Simulation summary

RPBE gives a two-dimensional crystal of CuO (copper(II) oxide) a density of states within about 0.4 eV of the Fermi energy of 0.492 states/eV per atom.

r2SCAN+rVV10 gives InB3N4 (#12) a density of states within about 0.4 eV of the Fermi energy of 0.091 states/eV per atom.

DFT (LDA) predicts that Bi (bismuth) (#129) (remark: doubtful) has a density of states within about 0.4 eV of the Fermi energy of 0.545 states/eV per atom.

DFT-PBEsol predicts that W2GeSi3 (P2/m) (+3.38% shear strain between [001] and [010]) has a density of states within about 0.4 eV of the Fermi energy of 0.169 states/eV per atom, a strain energy E_s of 7.892 meV/atom and a shear stress of 5.383 GPa.

DFT-PBEsol gives CaMg (R-3m) (C2/m order) a density of states within about 0.4 eV of the Fermi energy of 0.944 states/eV per atom.

AM05 gives SnTe2 (tin ditelluride) (#227) (-1.5% biaxial strain in the (001) plane) a density of states within about 0.4 eV of the Fermi energy of 0.613 states/eV per atom.

rev-vdW-DF2 predicts that SiC (silicon carbide) (#156) has a density of states within about 0.4 eV of the Fermi energy of 0.225 states/eV per atom.

DFT-PBEsol predicts that SnSi2 (#156) (-3.6% biaxial strain in the (0001) plane) has a density of states within about 0.4 eV of the Fermi energy of 0.260 states/eV per atom.

DFT-PBEsol gives hexagonal Laves phase Os2Y (-1.5% biaxial strain in the (0001) plane) a density of states within about 0.4 eV of the Fermi energy of 0.837 states/eV per atom and an average in-plane stress (tensile positive) of -5.576 GPa.

DFT-PBE gives NbTa2TiO8 (#65) a density of states within about 0.4 eV of the Fermi energy of 0.540 states/eV per atom, a spin polarisation in the vicinity of the Fermi level of 16.37 % and a highest spin magnetic moment among all atomic sites of 0.401 μ_B.

DFT-PBEsol gives MoTaN2 (#174) (+1% uniaxial strain along [11-20]) a density of states within about 0.4 eV of the Fermi energy of 0.458 states/eV per atom, a strain energy E_s of 0.971 meV/atom and a uniaxial stress σ (positive in tension) of 2.936 GPa.

GFN1-xTB (tight binding) gives SnSi5C2Ge4 (#8) (+2.4% uniaxial strain along [100], other dimensions held) a density of states within about 0.4 eV of the Fermi energy of 0.099 states/eV per atom, a strain energy E_s of 4.411 meV/atom and a uniaxial stress σ (positive in tension) of 3.047 GPa.